{"compound": "BiHf2KO6", "space_group": "#25", "method": "RPBE", "remark": "doubtful: it includes the strain energy of another functional's geometry", "formation energy [eV/atom]": -2.45}